Crystal & Case & Theory & Remark & Result \\
\hline
bare W(110) & reaction pyrrole → C4H4N* + H* (by C-H scission), 1.13 nm² cell & optB88-vdW//r2SCAN+rVV10 & r2SCAN+rVV10 missed its lab check on barriers & activation energy E$_a$ referenced to the adsorbed state 0.93 eV; transition-state energy referenced to the reactants at infinite separation -1.26 eV \\
non-crystalline HfO$_2$ with 6.7 F atoms per square nanometre & ligand transfer F* + SOCl2 → Cl* + SOFCl, which hands Cl to a top Hf atom (originally bonded to 5 F and 1 O), 1.19 nm² cell & rev-vdW-DF2//r2SCAN+rVV10 & r2SCAN+rVV10 missed its lab check on barriers; a higher saddle may lie on the way; a lower path may exist; one patch of a glass that a learned potential made; the barrier may be largely the molecule's release from another site; the surface is metastable, as it has a lower form & activation energy E$_a$, referenced to the adsorbed state 1.11 eV; energy of the TS referenced to the separated reactants 0.38 eV; reverse barrier height referenced to the adsorbed products 0.29 eV; overall energy barrier, desorption included (largest energy rise from any state to any later state) 1.11 eV \\